DFT results

Q: What does r2SCAN give for Cl added to a Si dangling bond backed by two C and one N, near the interface between nitrided SiO$_{2}$ and the (11-20) face of 4H-SiC (0.7 Å deep in the 4H-SiC, measured from interface 1) (remark: one site in one model; the site was built around H, so may be tight; a lower structure may be missing; includes a wider rearrangement of the stack; not checked against measurements)?
A: The defect passivation energy (products minus reactants) for a molecular Cl$_{2}$ reservoir, with E$_{F}$ midway between the VBM and CBM of 4H-SiC is -3.37 eV and the energy of passivation by HCl with release of 1/2 H$_{2}$ (exothermic if negative), Fermi level at mid-gap of 4H-SiC is -2.40 eV.

Q: What does HISS give for a Ga dangling bond (backed by two As and one O) with added Cl near the interface of Al2O3 on Ga-terminated GaAs(001) (0.7 Å into the GaAs from interface 1, the upper cation-terminated (001) face of GaAs against Al2O3) (remark: one site in one model; the site was built around H, so may be tight; a lower structure may be missing; the passivant also bonds to other atoms; not checked against measurements)?
A: The energy change upon passivation, with atoms supplied by or released as Cl$_{2}$ molecules and the Fermi energy at the center of the GaAs bandgap (negative when exothermic) is -1.83 eV and the reaction energy for defect + HCl → passivated defect + 1/2 H$_{2}$ (negative if exothermic), Fermi level at midgap of GaAs is -0.81 eV.

Q: What does r2SCAN give for a dangling bond on a Si atom back-bonded to three Si atoms, with Cl added, near the interface between Al$_{2}$O$_{3}$ and Si(001) (interface 2 (lower Si(001) face in contact with Al$_{2}$O$_{3}$), 0.6 Å into the Si) (remark: one site in one model; the site was built around H, so may be tight; a lower structure may be missing; not checked against measurements)?
A: The passivation reaction energy referenced to molecular Cl$_{2}$ (E$_{F}$ at Si mid-gap, negative = exothermic) is -2.91 eV and the ΔE$_{pass}$ (from HCl, 1/2 H$_{2}$ released, E$_{F}$ at Si midgap, negative if exothermic) is -1.94 eV.

Task: estimate the HSE06 result for O vacancy with added Cl near the amorphous ZrO$_{2}$/amorphous Al$_{2}$O$_{3}$ interface (0.1 Å from interface 1 on the amorphous Al$_{2}$O$_{3}$ side) (remark: one site in one model; includes a wider rearrangement of the stack; a lower structure may be missing; not checked against measurements).
Answer: reaction energy of passivation with Cl$_{2}$ as the atomic reservoir, E$_{F}$ at midgap of amorphous ZrO$_{2}$ (negative if exothermic) -0.70 eV and defect passivation energy using HCl precursor, 1/2 H$_{2}$ released, mid-gap Fermi level of amorphous ZrO$_{2}$ (negative = energy released) 0.28 eV

Q: What does HISS give for O vacancy with added Cl near the amorphous Al$_{2}$O$_{3}$/amorphous SiO$_{2}$ interface (0.6 Å from interface 1 on the amorphous Al$_{2}$O$_{3}$ side) (remark: one site in one model; a lower structure may be missing; not checked against measurements)?
A: The reaction energy of passivation with Cl$_{2}$ as the atomic reservoir, E$_{F}$ at midgap of amorphous Al$_{2}$O$_{3}$ (negative if exothermic) is -2.32 eV and the defect passivation energy using HCl precursor, 1/2 H$_{2}$ released, mid-gap Fermi level of amorphous Al$_{2}$O$_{3}$ (negative = energy released) is -1.30 eV.

Task: estimate the r2SCAN result for a Ge dangling bond (backed by three Si) with added Cl near the interface of SiO2 on relaxed Si0.75Ge0.25(001) (0.6 Å from interface 2 on the Si$_{0.75}$Ge$_{0.25}$ side) (remark: one site in one model; the site was built around H, so may be tight; a lower structure may be missing; not checked against measurements).
Answer: energy change upon passivation, with atoms supplied by or released as Cl$_{2}$ molecules and the Fermi energy at the center of the Si$_{0.75}$Ge$_{0.25}$ bandgap (negative when exothermic) -1.69 eV and reaction energy for defect + HCl → passivated defect + 1/2 H$_{2}$ (negative if exothermic), Fermi level at midgap of Si$_{0.75}$Ge$_{0.25}$ -0.72 eV